According to r²SCAN, the (100) surface of Mn4Co3Ni [I4/mmm] (8.0 Å film) has a magnetic moment of 2.53 μB/atom.